La₂PdCu [#225] by DFT (PBEsol) => lowest ω_opt(Γ) (< 0 if imaginary) 49.73 1/cm
CuAu-ordered AgInS₂ by r2SCAN meta-GGA => lowest ω_opt(Γ) (< 0 if imaginary) 39.51 1/cm